Crystal	Case	Method	Remark	Stable charge state at the a-HfO2 VBM [e]	Equilibrium defect charge in the n-type limit, E_F = E_C of amorphous HfO2 [e]
O vacancy with added N near the amorphous HfO2/amorphous SiO2 interface	z = 2.0 Å into amorphous HfO2, with z = 0 at interface 1	HISS	one site in one model; shallow levels aren't counted; the passivant doesn't stay bonded at the defect; the defect moves or rebonds away from this site; a nearby site is lower; a lower state of another sort isn't counted; includes a wider rearrangement of the stack; a more oxidized form may be more stable	5	-1